Computed values

1. orthorhombic KSrTaTcO<sub>6</sub> [Cmmm]: HSE06 calculated E<sub>g</sub> (direct) 3.01 eV